First-principles data

Q: What does hybrid DFT (HSE06) give for Ag3VO4 [R3c]?
A: The theoretical E_gap is 2.36 eV.